According to LAK on r²SCAN geometries, an O atom (bonded to 1 In, 1 Ga and 2 Zn at 1.84 to 2.21 Å) in a-In–Ga–Zn–O with cation ratio In:Ga:Zn = 4:2:3 (sample 1, generated by quenching, no defect introduced) (remark: such values missed their lab check; a learned potential made the glass) has a ¹⁷O quadrupole coupling C_Q (eQV_zz/h) of -1.93 MHz.
According to transition-state theory on rev-vdW-DF2//r²SCAN+rVV10, tetrakis(dimethylamido)hafnium adsorbed on a full inhibitor layer of (dimethylamino)trimethylsilane (bound by SiMe3(NMe2) + H* → SiC3H9* + C2H7N; 2.7 per nm²), less one molecule per cell, on a-Al2O3 (7.2 OH/nm²) (lateral cell area: 1.11 nm²) (remark: not checked against measurements; one patch of a glass that a learned potential made; the slab has a lower form; with estimated vibrations) has an activation energy for molecular desorption from the Arrhenius equation at 250 °C of 0.80 eV, a base-10 logarithm of the rate constant for desorption of the intact molecule in s⁻¹ at 150 °C of 9.6, a base-10 logarithm of the rate constant for desorption of the intact molecule in s⁻¹ at 250 °C of 11.4 and a base-10 logarithm of the rate constant for desorption of the intact molecule in s⁻¹ at 350 °C of 12.6.
According to LDA, B1-phase AlN with B occupying 4.17% of cation sites (relaxed lattice parameters and positions (zero stress), one Al46B2N48 SQS, no configurational averaging) (remark: the same calculation in r2SCAN+rVV10 missed its lab check) has a total energy difference with respect to the wurtzite phase of 253.9 meV per formula unit.
At the transition-state theory on PBE0-D3(BJ) level, the gas-phase reaction Ru(EtCp)Me(CO)2 + H2 → RuHMe(CO)2 + EtCpH (remark: not checked against measurements; the saddle lies below the separated products; oxidative addition wasn't searched) shows a log10(k′/s⁻¹), with k′ the pseudo-first-order rate constant at 100 Pa co-reactant and 200 °C of -18.8, a log10(k′/s⁻¹), with k′ the pseudo-first-order rate constant at 100 Pa co-reactant and 300 °C of -14.8 and a log10(k′/s⁻¹), with k′ the pseudo-first-order rate constant at 100 Pa co-reactant and 400 °C of -12.0.
According to r2SCAN, wurtzite AlN co-doped with Ca (33.3% of cation sites) and V (16.7% of cation sites) (relaxed lattice parameters and positions (zero stress), one Al24Ca16V8N48 SQS, no configurational averaging) (remark: not checked against measurements) has a unit-cell parameter a of 3.334 Å and a c-axis lattice parameter of 5.342 Å.
At the B2GP-PLYP-D3(BJ)//ωB97X-D3(BJ) level, the gas-phase ion-pair formation e⁻ + SnH2(OH) → SnH2⁺ (as loosely held pieces) + OH⁻ + e⁻ (remark: not checked against measurements) shows an Eth (thermochemical, 0 K) of 8.59 eV.
At the transition-state theory on RPBE with r²SCAN+rVV10's prefactor level, a single Cu adatom at an A step (with a square microfacet), with Ge in every second site of its edge, of Cu(111) (remark: the same calculation in r2SCAN+rVV10 missed its lab check on barriers; the added element's arrangement is assumed; the prefactor is assumed, and may be tenfold off) shows a step-edge exchange rate per path for adatom descent at 25 °C of 9.1e+09 s⁻¹, a step-edge exchange rate per path for adatom descent at 100 °C of 2.7e+10 s⁻¹ and a step-edge exchange rate per path for adatom descent at 250 °C of 9.3e+10 s⁻¹.
At the rev-vdW-DF2 level, Co(CO)2 adsorbed on Co(0001) (remark: this method missed its lab check) shows a ΔEf [Co(s), CH4(g), H2O(g), H2(g) reference] of 2.86 eV.
According to B2GP-PLYP-D3(BJ)//ωB97X-D3(BJ), the gas-phase dissociative electron attachment e⁻ + InMe2(GeH3) → InMe(GeH3) + CH3⁻ (remark: not checked against measurements) has an Eth (thermochemical, 0 K) of 2.63 eV.
At the r2SCAN level, an oxygen vacancy adjacent to a niobium atom occupying a hafnium lattice site in monoclinic hafnium oxide (4-coordinate O site, mean O–Hf bond length 2.20 Å, spin-only moments 1 μB (charge 0) and 2 μB (charge -1)) (remark: such energies were too low in their lab check) shows a vertical absorption energy for exciting an electron from the defect at charge -1 to the conduction band of 1.50 eV.
According to PBEsol, a 5-atom Ag cluster adsorbed on Si(111) whose top Si atoms each carry one CH3 (unreacted with the surface) (remark: the same calculation in r2SCAN+rVV10 missed its lab check; the program warned about an electronic state) has an energy of the heaped or upright form less the flat-lying form of 0.00 eV.
According to r2SCAN, an O atom (bonded to 2 In and 1 Ga; 2.80 Å from the defect) at interstitial H (charge -1; as H on metal; nearest metals In at 1.9 Å, In at 1.9 Å, In at 2.8 Å, In at 3.0 Å and In at 3.3 Å) in a-InGaO (In:Ga = 2:1) (remark: such values missed their lab check; a learned potential made the glass; usually not the lowest form at this charge; includes a lasting rearrangement of the glass) has a ¹⁷O quadrupole coupling C_Q (eQV_zz/h) of 3.54 MHz and an EFG tensor asymmetry of 0.56.
At the a collision-limit estimate on CCSD(T)//PBE0-D3(BJ) level, the gas-phase reaction Co(MeCp)(cod) → Co(MeCp) + cod (cod: 1,5-cyclooctadiene) (remark: not checked against measurements; the program warned about an electronic state) shows an upper-limit estimate of log10(k∞ / s⁻¹) at T = 200 °C of -17.4, an upper-limit estimate of log10(k∞ / s⁻¹) at T = 300 °C of -10.7 and an upper-limit estimate of log10(k∞ / s⁻¹) at T = 400 °C of -5.9.
According to PBEsol ΔSCF on HSE06 geometries, an In atom (bonded to 5 O at 2.04 to 2.23 Å; 2.4 Å from the defect's centre; 2.5 Å into the amorphous In3GaZn2O8 from the interface) at an O vacancy (charge +2; 1.6 Å into the amorphous In3GaZn2O8 from the interface) in a stack of amorphous HfO2 on an amorphous In3GaZn2O8 substrate (remark: atoms' shifts narrowly missed their lab check; one small model of the interface; includes a wider rearrangement of the stack) has an In 3d XPS peak shift toward higher binding energy from the average position inside the amorphous In3GaZn2O8 before the defect is introduced of 0.43 eV, an In 3d core-level shift in the initial-state approximation, relative to the average for atoms inside the amorphous In3GaZn2O8 in the absence of the defect of 0.46 eV and a total minus initial-state In 3d BE shift, both measured from the mean line inside the amorphous In3GaZn2O8 with the defect absent of -0.03 eV.
At the ωB97M-V//ωB97X-D3(BJ) level, the gas-phase dissociation SiBr(OMe)⁻ → SiBr⁻ + OCH3 (remark: not checked against measurements) shows a reaction energy for dissociation at 0 K of 4.03 eV.
At the B2GP-PLYP-D3(BJ)//ωB97X-D3(BJ) level, gaseous Zr(OiPr)4 (name: tetraisopropoxozirconium) (remark: not checked against measurements; the ion is at best metastable) shows an EA_adiab of -0.54 eV and a VDE of the anion of 1.01 eV.
At the optB86b-vdW on r²SCAN geometries level, Si migration by the vacancy mechanism in HfN (Fm-3m) (on N's site, paired with a vacancy of N, rich limits set by the pure elements or spontaneous vacancies, ignoring other compounds) (remark: the same calculation in r2SCAN missed its lab check; diffusion in real samples may be far faster) shows an Ea for diffusion, equilibrium cv, Hf-rich of 3.32 eV and an Ea for diffusion, equilibrium cv, N-rich of 4.98 eV.
At the r²SCAN ΔSCF level, a Zn atom (neighbours O at 1.87, 1.95 and 2.19 Å; H at 1.69 Å; nearest metal Ga at 2.91 Å; 1.69 Å from the defect) at an O vacancy holding one H (charge -1; as H on metal; the missing O was bonded to 1 Ga and 3 Zn; nearest metals Zn at 2.0 Å, Ga at 2.2 Å, Zn at 2.5 Å, Zn at 2.5 Å and Zn at 2.7 Å) in low-density a-InGaZnO4 (ρ = 5.53 g/cm³) (remark: not checked against measurements; a learned potential made the glass; it may ionize in a larger cell; metals trap two of the electrons, and in HSE06 such forms are almost never as stable as charge +1; without the cell's charged background, about 0.2 eV higher per unit of positive charge) shows a ΔBE(Zn 2p) relative to the Zn mean in the defect-free film of 0.45 eV.
According to r²SCAN-D4//ωB97X-D3(BJ), gaseous ZrCl3(OiPr) (name: trichloro(isopropoxo)zirconium) (remark: not checked against measurements) has an ionisation energy (vertical) of 10.19 eV, an adiabatic ionization potential of 9.78 eV, a vertical electron affinity of 0.26 eV, an EA_adiab of 0.92 eV and a VDE of the anion of 1.76 eV.
According to r²SCAN+rVV10, zinc blende AlN with In on 4.17% of the cation sites (stress-free, one quasi-random Al46In2N48 cell) (remark: not checked against measurements) has a unit-cell parameter a of 4.390 Å.
According to r²SCAN+rVV10//rev-vdW-DF2, atomic N adsorbed on Si-terminated ZrSi2(021) (axes c < a < b) (remark: the same calculation in rev-vdW-DF2 missed its lab check) has a formation energy w.r.t. NH3(g) + H2(g) of -0.27 eV.
According to r²SCAN+rVV10, tetragonal (P42/nmc) HfO2 with Y on 18.8% of the cation sites and compensating vacancies on 4.69% of the O sites (stress-free, one quasi-random Hf26Y6O61 cell) (remark: not checked against measurements; the tetragonal cell is distorted, and is tetragonal only on average; nearer to cubic than to tetragonal) has an average high-frequency dielectric constant ε∞ of 4.58.
At the r²SCAN ΔSCF on HSE06 geometries level, an O atom (bonded to 2 Si at 1.60 to 1.63 Å with an angle of 138°; 2.0 Å into the amorphous SiO2 from the interface) in a stack of orthorhombic HfO2(100) on amorphous SiO2 (remark: atoms' shifts narrowly missed their lab check; one small model of the interface; includes this model's interface dipole) shows a shift in oxygen 1s binding energy from the average for atoms inside the orthorhombic-phase HfO2 of 1.09 eV.
According to r²SCAN with HSE06 band edges, a sulfur atom occupying a nitrogen lattice site in silicon carbodiimide nitride (Aea2, orthorhombic) (at the 8b position with 1 carbon neighbors averaging 1.21 Å away, atoms exchanged with the elements in their pure form) (remark: not converged with the cell's size; not checked against measurements) has a formation energy ΔEf with the Fermi level at the center of the bandgap of 2.48 eV and a most stable charge state with the Fermi level at midgap of 0.00 e.